Calculated properties

monoclinic HfO$_2$ in P2$_1$/c, titanium–fluorine defect pair (Ti$_\text{Hf}$–F$_\text{O}$) / r²SCAN / lowest energy found relative to the nearest pair (charge +1, 4.87 Å apart): 0.06 eV / lowest energy found relative to the nearest pair (charge +1, 4.98 Å apart): 0.10 eV
wurtzite ZnO in P63mc, F on O's site next to S on O's site / r²SCAN / lowest energy found relative to the nearest pair (charge +1, 4.56 Å apart): 0.02 eV
wurtzite GaN, vacancy–arsenic defect pair (V$_\text{Ga}$–As$_\text{N}$) / r²SCAN (remark: As_N–v_Ga can rearrange into a lower defect) / lowest energy found relative to the nearest pair (charge -3, 3.23 Å apart): 1.51 eV / lowest energy found relative to the nearest pair (charge -3, 3.73 Å apart): 1.76 eV / lowest energy found relative to the nearest pair (charge -3, 3.74 Å apart): 1.73 eV / lowest energy found relative to the nearest pair (charge -3, 4.54 Å apart): 1.71 eV
zinc-blende InP in F-43m, S on P's site next to S on P's site / r²SCAN / lowest energy found relative to the nearest pair (charge +2, 5.91 Å apart): -0.09 eV
wurtzite AlN, scandium–scandium defect pair (Sc$_\text{Al}$–Sc$_\text{Al}$) / r²SCAN / lowest energy found relative to the nearest pair (charge 0, 4.37 Å apart): -0.02 eV
4H-SiC in P63mc, Si on C's site next to Ti on Si's site / r²SCAN / lowest energy found relative to the nearest pair (charge 0, 3.15 Å apart): -0.16 eV / lowest energy found relative to the nearest pair (charge 0, 3.61 Å apart): 0.27 eV / lowest energy found relative to the nearest pair (charge 0, 4.4 Å apart): 0.37 eV